Computed values

When a free-standing (011) film of 6 cation layers cut from polar orthorhombic (Pca21) Hf0.5Zr0.5O2 (polar axis c, Hf and Zr in alternate planes, with 3 H2O taken up on each face and 1 × (H⁺ taken off on the positive face and H⁺ added on the negative face) per 37 Å² cell) is calculated with one-shot HSE06 on r²SCAN+rVV10 orbitals and geometries (remark: not checked against measurements), the surface energy (mean of both faces, relative to the crystal and free H2O at 0 K) is -0.08 J m⁻², the relative energy (references: bulk monoclinic P21/c and free H2O, 0 K) is 36.1 meV per cation, the parent-crystal ΔE vs. bulk monoclinic (P21/c) is 66.1 meV per cation and the cumulative H2O adsorption energy per cell on the initially bare film (negative if energetically favoured) is -8.453 eV. We ran LDA on r²SCAN+rVV10 geometries on a freestanding ZrO2 membrane with (100) faces and 6 cation layers, derived from the centrosymmetric Pbcn polymorph (ε∥ = +3% (biaxial), both faces clean, (hkl) in the 5.0 × 5.6 × 5.2 Å setting) (remark: not checked against measurements; the Pbcn crystal isn't quite a minimum) and found that its surface energy (mean of both faces, relative to the equally strained crystal) is 1.81 J m⁻², its energy difference ΔE relative to the undeformed monoclinic (P21/c) bulk crystal is 814.3 meV per cation and its size of the vacuum-level shift from one face to the other is 0.00 eV. We ran one-shot HSE06 on r²SCAN+rVV10 orbitals and geometries on a free-standing (-101) slab of monoclinic (P21/c) HfO2 with 8 cation layers (H2O uptake: 1 per 35 Å² per face) (remark: the same calculation in r2SCAN+rVV10 missed its lab check) and found that its surface energy (mean of both faces, relative to the crystal and free H2O at 0 K) is 0.63 J m⁻² and its adsorption energy per H2O relative to the bare film (negative if favorable) is -1.830 eV. When a free-standing (001)-oriented anatase TiO2 film (I41/amd, 6 cation layers thick) (pristine surfaces, ε_biaxial = -2%) is calculated with r²SCAN on r²SCAN+rVV10 geometries (remark: not checked against measurements), the surface energy (mean of both faces, relative to the equally strained crystal) is 1.09 J m⁻² and the size of the vacuum-level shift from one face to the other is 0.00 eV.